Simulation summary

| crystal | space group | case | theory | result |
|---|---|---|---|---|
| C14 ZrAl2 | P63/mmc | wavelength: 250, thickness: 10 | DFT (PBE) | C* 1; α$_{sol}$ (flat surface) 42 %; visible light transmittance of a 10 nm thick film 17 %; width of the energy window where the principal components of Re ε differ in sign 0.00 eV |
| Y$_{2}$TcRu$_{2}$Al | C2/m, monoclinic | wavelength: 450, thickness: 10 | DFT (PBEsol) | C* 2; α$_{sol}$ (flat surface) 35 %; luminous transmittance in daylight (10 nm film) 19 %; width of the energy window where the principal components of Re ε differ in sign 0.00 eV; reflectance difference between polarizations at 450 nm 9 points |
| Mg$_{5}$Sn$_{3}$ | P4/nmm, tetragonal | wavelength: 633, thickness: 10 | DFT (r2SCAN) | C* 7; α$_{sol}$ (flat surface) 48 %; luminous transmittance in daylight (10 nm film) 12 %; width of the energy window where the principal components of Re ε differ in sign 0.21 eV; reflectance difference between polarizations at 633 nm 15 points |
| Mg5HfAl2B4 | P-6m2 | wavelength: 532, thickness: 10 | DFT (PBEsol) | C* 8; α$_{sol}$ (flat surface) 21 %; visible light transmittance of a 10 nm thick film 26 %; width of the energy window where the principal components of Re ε differ in sign 0.00 eV |
| CaAuZn | Pnma, orthorhombic | wavelength: 633, thickness: 10 | DFT (r2SCAN) | C* 6; α$_{sol}$ (flat surface) 32 %; visible light transmittance of a 10 nm thick film 27 %; width of the energy window where the principal components of Re ε differ in sign 0.00 eV |
| SrHg2Cd | Fm-3m | wavelength: 633, thickness: 10 | DFT (PBEsol) | C* 23; α$_{sol}$ (flat surface) 23 %; luminous transmittance in daylight (10 nm film) 47 %; width of the energy window where the principal components of Re ε differ in sign 0.00 eV; reflectance difference between polarizations at 633 nm 0 points |
| CaInN | P4/nmm, tetragonal | wavelength: 633, thickness: 10 | r2SCAN+rVV10 | C* 8; α$_{sol}$ (flat surface) 47 %; luminous transmittance in daylight (10 nm film) 56 %; width of the energy window where the principal components of Re ε differ in sign 1.47 eV; reflectance difference between polarizations at 633 nm 8 points |
| Zr2InC MAX phase | P63/mmc | wavelength: 500, thickness: 10 | DFT (PBE) | C* 6; α$_{sol}$ (flat surface) 48 %; luminous transmittance in daylight (10 nm film) 24 %; width of the energy window where the principal components of Re ε differ in sign 0.00 eV; reflectance difference between polarizations at 500 nm 4 points |
| NbSbSeS | P3m1, trigonal | wavelength: 633, thickness: 10 | DFT (r2SCAN) | C* 4; α$_{sol}$ (flat surface) 46 %; luminous transmittance in daylight (10 nm film) 32 %; width of the energy window where the principal components of Re ε differ in sign 0.77 eV; reflectance difference between polarizations at 633 nm 10 points |
| Pd$_{3}$Sn$_{2}$Se$_{2}$ | R$\bar{3}$m, rhombohedral | wavelength: 633, thickness: 10 | DFT (PBEsol) | C* 3; α$_{sol}$ (flat surface) 45 %; luminous transmittance in daylight (10 nm film) 24 %; width of the energy window where the principal components of Re ε differ in sign 0.00 eV; reflectance difference between polarizations at 633 nm 1 points; mean absorption cross section per unit volume of a small sphere in water at wavelengths from 400 to 700 nm 13.9 μm² per μm³ |
| Zr2TcOs | Fm-3m | wavelength: 633, thickness: 10 | DFT (r2SCAN) | C* 5; α$_{sol}$ (flat surface) 44 %; luminous transmittance in daylight (10 nm film) 16 %; width of the energy window where the principal components of Re ε differ in sign 0.00 eV; reflectance difference between polarizations at 633 nm 0 points |
| C15 CaAl$_{2}$ | Fd$\bar{3}$m, cubic | wavelength: 250, thickness: 10 | DFT (PBEsol) | C* 8; α$_{sol}$ (flat surface) 33 %; luminous transmittance in daylight (10 nm film) 19 %; width of the energy window where the principal components of Re ε differ in sign 0.00 eV; reflectance difference between polarizations at 250 nm 0 points |
| Sr$_{7}$Tl$_{6}$I$_{2}$ | I4/mmm, tetragonal | wavelength: 633, thickness: 10 | r2SCAN+rVV10 | C* 10; α$_{sol}$ (flat surface) 36 %; luminous transmittance in daylight (10 nm film) 51 %; width of the energy window where the principal components of Re ε differ in sign 0.46 eV; reflectance difference between polarizations at 633 nm 5 points |
| CaTl2Pb | I4/mmm | wavelength: 633, thickness: 10 | DFT (PBEsol) | C* 3; α$_{sol}$ (flat surface) 24 %; luminous transmittance in daylight (10 nm film) 21 %; width of the energy window where the principal components of Re ε differ in sign 0.00 eV; reflectance difference between polarizations at 633 nm 1 points |
| ZrNiIn | P-62m | wavelength: 633, thickness: 10 | r2SCAN+rVV10 | C* 2; α$_{sol}$ (flat surface) 44 %; visible light transmittance of a 10 nm thick film 17 %; width of the energy window where the principal components of Re ε differ in sign 0.30 eV |
| Zr$_{2}$VRe$_{3}$ | R$\bar{3}$m, rhombohedral | wavelength: 633, thickness: 10 | DFT (r2SCAN) | C* 1; α$_{sol}$ (flat surface) 39 %; luminous transmittance in daylight (10 nm film) 11 %; width of the energy window where the principal components of Re ε differ in sign 0.00 eV; reflectance difference between polarizations at 633 nm 3 points; mean absorption cross section per unit volume of a small sphere in water at wavelengths from 400 to 700 nm 8.6 μm² per μm³ |